First-principles data

According to r²SCAN, a (10-14) slab of ScCr(BO3)2 (space group R-3, No. 148) has an ionization energy of 6.23 eV.
At the r2SCAN+rVV10 level, a (001) slab of Cu2MgSiS4 (space group I-42m, No. 121) shows an ionization energy of 5.13 eV.
According to r²SCAN, a (010) slab of Zn2GeSiN4 (space group Pmn2_1, No. 31) has an ionization energy of 5.25 eV.
According to r²SCAN, a (011) slab of Y3BiO7 (space group Cmcm, No. 63) has an ionization energy of 6.09 eV.
At the r²SCAN level, a (0001) slab of CaZn2N2 (space group P-3m1, No. 164) shows an ionization energy of 3.88 eV.
According to r²SCAN, a (010) slab of MgSbF5 (space group P2_1/c, No. 14) has an ionization energy of 5.89 eV.
At the r²SCAN level, a (111) slab of Cs2SnBr6 (space group Fm-3m, No. 225) shows an ionization energy of 6.57 eV.
At the r2SCAN+rVV10 level, a (100) slab of MgAl2Te4 (space group I-4, No. 82) shows an ionization energy of 5.65 eV.
According to r2SCAN+rVV10, a (001) slab of Ruddlesden-Popper Ba2SnO4 has an ionization energy of 3.90 eV.
According to r2SCAN+rVV10, a (011) slab of Al4Se3 (space group Pnnm, No. 58) has an ionization energy of 4.20 eV.
At the r²SCAN level, a (001) slab of SrAl2SiO3N2 (space group P2_12_12_1, No. 19) shows an ionization energy of 4.64 eV.
According to r²SCAN, a (0001) slab of PdAs2O6 (space group P-31m, No. 162) has an ionization energy of 5.94 eV.
According to r²SCAN, the (100) surface of Cs2HfTe3 (space group Cmcm) has an ionization energy of 3.63 eV.
According to r2SCAN+rVV10, a (20-1) slab of B-type Ho2O3 (remark: 4f levels left out) has an ionization energy of 6.57 eV.
According to r²SCAN, a (001) slab of KTbGeS4 (space group P2_1, No. 4) (remark: 4f levels left out) has an ionization energy of 4.44 eV.
At the r²SCAN level, a (100) slab of ordered GeTe0.5S0.5 (space group P2_1/m, No. 11) shows an ionization energy of 4.69 eV.